When CdCN2 (space group R-3m) is calculated with hybrid DFT (HSE06) (remark: or more), the least vertical distance from the electrons' band to the next, near its edge, in HSE06 is 3 eV.
We ran hybrid DFT (HSE06) on strontium pyroantimonate (space group Imma, #74) (remark: or more) and found that its least vertical distance from the electrons' band to the next, near its edge, in HSE06 is 3 eV.
When Mg4ZnO5 (space group C2/m, #12) is calculated with hybrid DFT (HSE06) (remark: or more), the least vertical distance from the electrons' band to the next, near its edge, in HSE06 is 3 eV.
We ran hybrid DFT (HSE06) on B2 magnesium oxide (remark: or more) and found that its least vertical distance from the electrons' band to the next, near its edge, in HSE06 is 3 eV and its least vertical distance from the electrons' band to the next, near its edge, in HSE06, up to 5 eV is 5.00 eV.
When ilmenite-type zinc metagermanate is calculated with hybrid DFT (HSE06) (remark: or more), the least vertical distance from the electrons' band to the next, near its edge, in HSE06 is 3 eV.